Task: estimate the r2SCAN result for Ge3Si5 in Amm2 (+3% biaxial strain in the (001) plane) (remark: without LO-TO splitting).
Answer: top optical phonon 464 cm-1